Q: What does DFT (LDA) give for perovskite BaZrO3 with 2 interstitial H and 1 Ba vacancy in 8 formula units (lowest arrangement found, stress-free, space group Pmm2, pseudocubic axes a ≤ b ≤ c) (remark: the same calculation in r2SCAN+rVV10 missed its lab check)?
A: The soft phonon frequency for polarization along a is 55 cm^-1, the soft-mode wavenumber along b is 134 cm^-1, the soft-mode frequency along the c axis is 99 cm^-1, the fractional soft-mode contribution to ε_ion along a is 0.12, the relative contribution of the soft mode to the lattice dielectric constant along b is 0.11 and the Δε_soft/ε_ion along c is 0.20.

Q: What does DFT-PBEsol give for La/V co-substituted anatase TiO2 with 1 La and 1 V on the Ti sublattice per 16 f.u. (lowest arrangement found, stress-free, space group P1, the ideal anatase cell's axes a ≤ b) (remark: the same calculation in r2SCAN+rVV10 missed its lab check; the cell is polar, so this may be a frozen ferroelectric's response)?
A: The soft phonon frequency for polarization along a is 245 cm^-1, the soft-mode wavenumber along b is 258 cm^-1, the soft-mode frequency along the c axis is 302 cm^-1, the fractional soft-mode contribution to ε_ion along a is 0.35, the relative contribution of the soft mode to the lattice dielectric constant along b is 0.20 and the Δε_soft/ε_ion along c is 0.16.